DFT results

formula; symmetry; theory; result; experimental value
MoSmBa2O6; P-1; r²SCAN+U; net non-4f magnetic moment 0.00 μB per formula unit; -
C11H13N5O6; P-1; r²SCAN+SOC; "spin-splitting energy ΔE (VB) 0.00 meV; valence-band spin-splitting constant 0.00 eV Å; spin splitting Δ_CB 0.00 meV; spin-splitting coefficient α_CB 0.00 eV Å"; -
AgSbS2; Fdd2; r²SCAN shifted to the HSE06 gap; "static refractive index n(0) 3.55; high-frequency dielectric constant 12.6; RI at 589 nm 4.42; birefringence in the long-wavelength limit 0.356; refractive-index anisotropy at 589 nm 0.850; optical absorption edge at 1 μm⁻¹ (direct transitions only) 1.27 eV"; AgSbS2 (miargyrite, C2/c): size of the birefringence 0.45 (at 589 nm)
Ta3SbS8; P63mc; DFT-r2SCAN; "occupation n_5d per Ta atom 3.7; occupation n_5s per Sb atom 1.8; occupied Sb 5s band centre relative to E_F -9.04 eV; occupation n_5p per Sb atom 2.3; occupation n_3p per S atom 4.5; occupied S 3p band centre relative to E_F -3.80 eV"; -
Ga2In3Mg2; P-1; DFT-r2SCAN; "imaginary dielectric function ε_2 (interband only) at 0.5 eV 106; imaginary dielectric function ε_2 (interband only) at 0.75 eV 82; imaginary dielectric function ε_2 (interband only) at 1 eV 69; imaginary dielectric function ε_2 (interband only) at 1.25 eV 58; imaginary dielectric function ε_2 (interband only) at 1.5 eV 50; imaginary dielectric function ε_2 (interband only) at 2 eV 31"; -
TaRbS3; P21/m; r²SCAN+rVV10; energy offset between the first and second valence bands 0.19 eV; -
BiGa14In; Amm2; DFT-r2SCAN; Fermi-level density of states g(E_F) in the presence of SOC 0.40 per eV per atom; -
NiLa2CaBa; P4/mmm; DFT-r2SCAN; ρλ along the worst axis 36.2 ×10⁻¹⁶ Ω m²; -
Re4YSi2; P42/mnm; DFT-r2SCAN; "V_zz at the Si nucleus 2.26 ×10²¹ V/m²; Si quadrupolar asymmetry parameter η_Q 0.57"; -
Ta2MoFe; Fm-3m; DFT-r2SCAN; B_0 220 GPa; -
Pt2B; Fm-3m; DFT-r2SCAN; "real relative permittivity (n² − k²) at 633 nm -2.4; imaginary part of the dielectric function at 633 nm 18"; -
Sc6AsP2Te3; C2/m; DFT-r2SCAN; "elastic modulus c11 153 GPa; elastic modulus c12 40.4 GPa; elastic modulus c13 51.5 GPa; elastic modulus c22 153 GPa; elastic modulus c23 51.5 GPa; elastic modulus c33 142 GPa"; -
CdNi4Zr; F-43m; DFT-r2SCAN; "mean Bader atomic volume of zirconium 13.2 Å^3; mean Bader atomic volume of nickel 12.6 Å^3; mean Bader atomic volume of cadmium 16.0 Å^3"; -
Mg2HF3; Amm2; r²SCAN shifted to the HSE06 gap; "static refractive index n(0) 1.46; high-frequency dielectric constant 2.13; RI at 589 nm 1.47; birefringence in the long-wavelength limit 0.045; refractive-index anisotropy at 589 nm 0.048; Abbe coefficient 64"; -
CaBa14Na14N6; Fm-3m; DFT-r2SCAN; mean atomic volume 41.5 A^3/atom; -
Ni2ScYSb2; Pm; DFT-r2SCAN; "elastic modulus c11 190 GPa; elastic modulus c12 69.8 GPa; elastic modulus c13 51.5 GPa; elastic modulus c22 192 GPa; elastic modulus c23 51.8 GPa; elastic modulus c33 209 GPa"; -